When YbAgSb (Pnma, no. 62) is calculated with r²SCAN, the Yb 5d electron count per atom (filled states) is 1.8, the Yb 4f electron count per atom (filled states) is 13.8, the barycentre of the filled part of the Yb 4f band referenced to the Fermi energy is -0.24 eV, the Ag 4d electron count per atom (filled states) is 9.8, the barycentre of the filled part of the Ag 4d band referenced to the Fermi energy is -5.63 eV and the Sb 5s electron count per atom (filled states) is 1.4.
We ran r²SCAN on LaMg2GaN (Cmcm, no. 63) and found that its Ga 4p electron count per atom (filled states) is 3.3, its barycentre of the filled part of the Ga 4p band referenced to the Fermi energy is -1.85 eV, its N 2p electron count per atom (filled states) is 4.4 and its barycentre of the filled part of the N 2p band referenced to the Fermi energy is -2.90 eV.
When Ca4In3Ge4 (C2/m, no. 12) is calculated with r²SCAN, the Ge 4p electron count per atom (filled states) is 3.4 and the barycentre of the filled part of the Ge 4p band referenced to the Fermi energy is -2.76 eV.
When K5AmO6 (C2/m, no. 12) is calculated with r²SCAN, the K 3p electron count per atom (filled states) is 5.9, the centre of gravity of the occupied K 3p states with respect to the top of the valence band is -13.00 eV, the Am 6d electron count per atom (filled states) is 1.6, the centre of gravity of the occupied Am 6d states with respect to the top of the valence band is -3.27 eV, the Am 5f electron count per atom (filled states) is 5.7 and the centre of gravity of the occupied Am 5f states with respect to the top of the valence band is -2.31 eV.
We ran r²SCAN on MgNiPdSn (F-43m, no. 216) and found that its Sn 5p electron count per atom (filled states) is 3.4 and its barycentre of the filled part of the Sn 5p band referenced to the Fermi energy is -3.84 eV.
When Rb3Nb6SBr17 (C2/c, no. 15) is calculated with r2SCAN+rVV10, the Rb 4p electron count per atom (filled states) is 6.0, the centre of gravity of the occupied Rb 4p states with respect to the top of the valence band is -11.46 eV, the Nb 4d electron count per atom (filled states) is 4.0, the S 3p electron count per atom (filled states) is 4.0, the centre of gravity of the occupied S 3p states with respect to the top of the valence band is -6.76 eV and the Br 4p electron count per atom (filled states) is 5.3.
When Sc6AsP3 (P21/m) is calculated with r²SCAN, the Sc 3d electron count per atom (filled states) is 1.9, the barycentre of the filled part of the Sc 3d band referenced to the Fermi energy is -2.11 eV, the As 4s electron count per atom (filled states) is 1.6, the barycentre of the filled part of the As 4s band referenced to the Fermi energy is -11.27 eV, the As 4p electron count per atom (filled states) is 4.1 and the barycentre of the filled part of the As 4p band referenced to the Fermi energy is -3.22 eV.
We ran r2SCAN+rVV10 on cesium tetrabromoaluminate (Pnma, no. 62) and found that its Cs 5p electron count per atom (filled states) is 6.0, its centre of gravity of the occupied Cs 5p states with respect to the top of the valence band is -6.39 eV, its Al 3p electron count per atom (filled states) is 1.6, its Br 4p electron count per atom (filled states) is 5.5 and its centre of gravity of the occupied Br 4p states with respect to the top of the valence band is -1.19 eV.
When Ba3Ge2Sb2 (Immm, no. 71) is calculated with r2SCAN+rVV10, the Ba 5p electron count per atom (filled states) is 6.0, the barycentre of the filled part of the Ba 5p band referenced to the Fermi energy is -14.09 eV, the Ge 4s electron count per atom (filled states) is 1.7, the barycentre of the filled part of the Ge 4s band referenced to the Fermi energy is -7.94 eV, the Ge 4p electron count per atom (filled states) is 3.1 and the barycentre of the filled part of the Ge 4p band referenced to the Fermi energy is -2.61 eV.
When Ca3AlGe2 (Pnma) is calculated with r²SCAN, the Al 3p electron count per atom (filled states) is 2.5, the barycentre of the filled part of the Al 3p band referenced to the Fermi energy is -3.24 eV, the Ge 4s electron count per atom (filled states) is 1.5, the barycentre of the filled part of the Ge 4s band referenced to the Fermi energy is -8.22 eV, the Ge 4p electron count per atom (filled states) is 3.9 and the barycentre of the filled part of the Ge 4p band referenced to the Fermi energy is -1.93 eV.
We ran r²SCAN on Bi2Ti3(PO4)6 (R3) and found that its Bi 6s electron count per atom (filled states) is 1.8, its centre of gravity of the occupied Bi 6s states with respect to the top of the valence band is -8.19 eV, its Bi 6p electron count per atom (filled states) is 1.2, its centre of gravity of the occupied Bi 6p states with respect to the top of the valence band is -4.09 eV, its Ti 3d electron count per atom (filled states) is 1.9 and its centre of gravity of the occupied Ti 3d states with respect to the top of the valence band is -3.93 eV.
We ran r²SCAN on La3Ni3Cu (Cmcm, no. 63) and found that its La 5d electron count per atom (filled states) is 2.5, its barycentre of the filled part of the La 5d band referenced to the Fermi energy is -2.10 eV, its La 4f electron count per atom (filled states) is 0.2, its barycentre of the filled part of the La 4f band referenced to the Fermi energy is -1.72 eV, its Ni 3d electron count per atom (filled states) is 8.9 and its barycentre of the filled part of the Ni 3d band referenced to the Fermi energy is -1.86 eV.
We ran r²SCAN on FeZr6N4 (Cmcm) and found that its Fe 3d electron count per atom (filled states) is 6.8, its barycentre of the filled part of the Fe 3d band referenced to the Fermi energy is -2.00 eV, its Zr 4d electron count per atom (filled states) is 2.7, its barycentre of the filled part of the Zr 4d band referenced to the Fermi energy is -3.03 eV, its N 2p electron count per atom (filled states) is 4.1 and its barycentre of the filled part of the N 2p band referenced to the Fermi energy is -5.07 eV.
We ran r²SCAN on Au4InGeSb2 (Fmmm, no. 69) and found that its Sb 5p electron count per atom (filled states) is 3.4 and its barycentre of the filled part of the Sb 5p band referenced to the Fermi energy is -3.58 eV.
We ran r²SCAN on BaAu4Al (C2/m, no. 12) and found that its Ba 5p electron count per atom (filled states) is 6.0, its barycentre of the filled part of the Ba 5p band referenced to the Fermi energy is -13.93 eV, its Au 5d electron count per atom (filled states) is 9.7, its barycentre of the filled part of the Au 5d band referenced to the Fermi energy is -4.60 eV, its Al 3p electron count per atom (filled states) is 2.6 and its barycentre of the filled part of the Al 3p band referenced to the Fermi energy is -3.87 eV.
When Ra2CuGe2O7 (P-421m) is calculated with r2SCAN+U, the O 2p electron count per atom (filled states) is 5.2 and the centre of gravity of the occupied O 2p states with respect to the top of the valence band is -2.00 eV.
When Hf3Zr3MnTe2 (P-62m, no. 189) is calculated with r²SCAN, the Te 5s electron count per atom (filled states) is 1.6, the barycentre of the filled part of the Te 5s band referenced to the Fermi energy is -13.31 eV, the Te 5p electron count per atom (filled states) is 4.2 and the barycentre of the filled part of the Te 5p band referenced to the Fermi energy is -5.24 eV.
We ran r2SCAN+rVV10 on C22H14Cl2F4N6O2Zn (C2, no. 5) and found that its Zn 3d electron count per atom (filled states) is 10, its centre of gravity of the occupied Zn 3d states with respect to the top of the valence band is -5.28 eV, its C 2p electron count per atom (filled states) is 2.5, its centre of gravity of the occupied C 2p states with respect to the top of the valence band is -5.36 eV, its O 2p electron count per atom (filled states) is 4.6 and its centre of gravity of the occupied O 2p states with respect to the top of the valence band is -3.14 eV.
When CuGaI2Br2 (P1) is calculated with r2SCAN+rVV10, the Cu 3d electron count per atom (filled states) is 9.9, the centre of gravity of the occupied Cu 3d states with respect to the top of the valence band is -0.78 eV, the Ga 4s electron count per atom (filled states) is 1.0, the centre of gravity of the occupied Ga 4s states with respect to the top of the valence band is -7.85 eV, the Ga 4p electron count per atom (filled states) is 1.7 and the I 5p electron count per atom (filled states) is 5.2.
We ran r2SCAN+U on MgNiVO(PO4)2 (Pnma, no. 62) and found that its Ni 3d electron count per atom (filled states) is 8.2, its centre of gravity of the occupied Ni 3d states with respect to the top of the valence band is -3.13 eV, its V 3d electron count per atom (filled states) is 2.9, its centre of gravity of the occupied V 3d states with respect to the top of the valence band is -3.42 eV, its P 3p electron count per atom (filled states) is 1.0 and its centre of gravity of the occupied P 3p states with respect to the top of the valence band is -6.33 eV.
When MgTiPt4Zn2 (P4/mmm, no. 123) is calculated with r²SCAN, the Ti 3d electron count per atom (filled states) is 2.8, the barycentre of the filled part of the Ti 3d band referenced to the Fermi energy is -2.91 eV, the Pt 5d electron count per atom (filled states) is 9.2, the barycentre of the filled part of the Pt 5d band referenced to the Fermi energy is -3.65 eV, the Zn 3d electron count per atom (filled states) is 10 and the barycentre of the filled part of the Zn 3d band referenced to the Fermi energy is -7.49 eV.
When UIrGa (P-62m, no. 189) is calculated with r²SCAN, the Ga 4s electron count per atom (filled states) is 1.0, the barycentre of the filled part of the Ga 4s band referenced to the Fermi energy is -6.73 eV, the Ga 4p electron count per atom (filled states) is 2.0 and the barycentre of the filled part of the Ga 4p band referenced to the Fermi energy is -3.07 eV.
We ran r²SCAN on Hf2Rh3In (P4/mmm, no. 123) and found that its Hf 5d electron count per atom (filled states) is 2.8, its barycentre of the filled part of the Hf 5d band referenced to the Fermi energy is -3.42 eV, its Rh 4d electron count per atom (filled states) is 8.3, its barycentre of the filled part of the Rh 4d band referenced to the Fermi energy is -3.21 eV, its In 5s electron count per atom (filled states) is 1.1 and its barycentre of the filled part of the In 5s band referenced to the Fermi energy is -6.92 eV.
When FrRu(SO4)2 (C2/m, no. 12) is calculated with r²SCAN, the Ru 4d electron count per atom (filled states) is 6.2, the centre of gravity of the occupied Ru 4d states with respect to the top of the valence band is -2.30 eV, the S 3p electron count per atom (filled states) is 1.2, the centre of gravity of the occupied S 3p states with respect to the top of the valence band is -8.26 eV, the O 2p electron count per atom (filled states) is 4.9 and the centre of gravity of the occupied O 2p states with respect to the top of the valence band is -5.09 eV.
We ran r²SCAN on Sr2Zn3SnGe4 (P-4m2, no. 115) and found that its Zn 3d electron count per atom (filled states) is 10, its barycentre of the filled part of the Zn 3d band referenced to the Fermi energy is -7.79 eV, its Sn 5s electron count per atom (filled states) is 1.5, its barycentre of the filled part of the Sn 5s band referenced to the Fermi energy is -7.89 eV, its Sn 5p electron count per atom (filled states) is 2.7 and its barycentre of the filled part of the Sn 5p band referenced to the Fermi energy is -4.50 eV.
When La2MnAgAs2O2 (P-4m2, no. 115) is calculated with r²SCAN, the O 2p electron count per atom (filled states) is 4.7 and the barycentre of the filled part of the O 2p band referenced to the Fermi energy is -3.64 eV.
When Ti4SnC2S (P-6m2, no. 187) is calculated with r²SCAN, the C 2p electron count per atom (filled states) is 3.4, the barycentre of the filled part of the C 2p band referenced to the Fermi energy is -3.72 eV, the S 3p electron count per atom (filled states) is 4.6 and the barycentre of the filled part of the S 3p band referenced to the Fermi energy is -5.25 eV.
We ran r²SCAN on UPtGe (Imm2, no. 44) and found that its U 6d electron count per atom (filled states) is 2.7, its barycentre of the filled part of the U 6d band referenced to the Fermi energy is -3.27 eV, its U 5f electron count per atom (filled states) is 2.9, its barycentre of the filled part of the U 5f band referenced to the Fermi energy is -0.81 eV, its Pt 5d electron count per atom (filled states) is 8.8 and its barycentre of the filled part of the Pt 5d band referenced to the Fermi energy is -3.99 eV.
When Fe6Ni5Pd (Cmmm, no. 65) is calculated with r²SCAN, the Fe 3d electron count per atom (filled states) is 6.7, the barycentre of the filled part of the Fe 3d band referenced to the Fermi energy is -2.99 eV, the Ni 3d electron count per atom (filled states) is 8.8, the barycentre of the filled part of the Ni 3d band referenced to the Fermi energy is -2.29 eV, the Pd 4d electron count per atom (filled states) is 9.3 and the barycentre of the filled part of the Pd 4d band referenced to the Fermi energy is -3.90 eV.
We ran r²SCAN on VCr5Ge2 (P-4m2, no. 115) and found that its Ge 4p electron count per atom (filled states) is 3.1 and its barycentre of the filled part of the Ge 4p band referenced to the Fermi energy is -4.44 eV.
When AuInSn (P-1, no. 2) is calculated with r²SCAN, the Sn 5s electron count per atom (filled states) is 1.6, the barycentre of the filled part of the Sn 5s band referenced to the Fermi energy is -7.21 eV, the Sn 5p electron count per atom (filled states) is 2.5 and the barycentre of the filled part of the Sn 5p band referenced to the Fermi energy is -3.66 eV.
We ran r2SCAN+U on CsFeBP3O11 (Pnma, no. 62) and found that its P 3p electron count per atom (filled states) is 1.1, its centre of gravity of the occupied P 3p states with respect to the top of the valence band is -5.59 eV, its O 2p electron count per atom (filled states) is 5.1 and its centre of gravity of the occupied O 2p states with respect to the top of the valence band is -3.05 eV.